- Rb₂MnCl₆ (Fm3̄m, cubic): r2SCAN+U E_form -1.65 eV/atom
- antimony (I4/mcm, tetragonal): PBE E_form 0.14 eV/atom; vs lab value: Sb (amorphous, IV explosive): formation enthalpy = 2.54 kcal/mol (298 K)
- CsMg₄P₃ (R3̄m, rhombohedral): HSEsol E_form -0.72 eV/atom
- PbVWO₆ (P4mm, tetragonal): r²SCAN E_form -2.20 eV/atom
- PbGeTe₂ (R3m, rhombohedral): r2SCAN+rVV10 E_form -0.23 eV/atom
- GdAgPb6 (Fm-3m): r²SCAN E_form -0.11 eV/atom
- Ru₄Ir₃B₃ (P6₃mc, hexagonal): r²SCAN E_form -0.09 eV/atom
- La2BiI5 (C2/m): r2SCAN+D4 E_form -1.57 eV/atom
- Cs₂CuO₂ (P4₂/mbc, tetragonal): r2SCAN+rVV10 E_form -1.07 eV/atom
- SrNiF₅ (C2/m, monoclinic): r2SCAN+U E_form -2.92 eV/atom
- TiMn₂B₄ (Immm, orthorhombic): r²SCAN E_form -0.71 eV/atom
- LiZrPtZn (F-43m): PBEsol E_form -0.61 eV/atom
- Na4FeO5 (I4): r2SCAN+U E_form -1.44 eV/atom
- Be₆Fe₂O₉ (Cm, monoclinic): r2SCAN+U E_form -2.49 eV/atom
- Mg₃FeO₄(OH) (P3̄m1, trigonal): r2SCAN+rVV10 E_form -2.37 eV/atom
- Cs₂MgPb (P4/nmm, tetragonal): r²SCAN E_form -0.18 eV/atom
- Rh₃As₂ (P4̄m2, tetragonal): PBE E_form -0.41 eV/atom
- MoNiP8 (P-31c): r²SCAN E_form -0.31 eV/atom
- Cu₃ZnSb₂ (P4̄m2, tetragonal): r²SCAN E_form 0.08 eV/atom
- Ca₂BeF₆ (C2, monoclinic): r2SCAN+rVV10 E_form -4.01 eV/atom
- LaRu3Si2 (Cccm): r²SCAN E_form -0.69 eV/atom
- BiVO4 (Cm): PBE E_form -1.91 eV/atom
- potassium tetrachloroferrate(III) (P1, triclinic): r2SCAN+U+rVV10 E_form -1.47 eV/atom
- KCrF₅ (C2/c, monoclinic): r2SCAN+U E_form -2.87 eV/atom
- potassium tetrabromopalladate(II) (P4/mmm, tetragonal): r2SCAN+rVV10 E_form -1.32 eV/atom; vs lab value: formation enthalpy = -908.8 kJ/mol
- PdIn3 (Cmcm): r²SCAN E_form -0.34 eV/atom
- LuCo₂InO₆ (Pmn2₁, orthorhombic), no spin: r²SCAN E_form -2.04 eV/atom
- ScRhSi (Pnma, orthorhombic): r²SCAN E_form -1.17 eV/atom
- LiFePdF₆ (P3̄1c, trigonal): r²SCAN E_form -2.34 eV/atom
- LiFe₅S₈ (R3̄m, rhombohedral): r²SCAN E_form -0.60 eV/atom
- MgBe₂P₂ (P3̄m1, trigonal): LAK E_form -0.52 eV/atom
- NaPbNbTcO6 (Cm): HSE06 E_form -1.96 eV/atom